At the r²SCAN+rVV10 level, Cd2AlSbSe2 (R3m) shows a density ρ of 5.15 g/cm³, an energy above the convex hull of competing phases of 8 meV/atom and an atomization energy per atom of 3.01 eV per atom.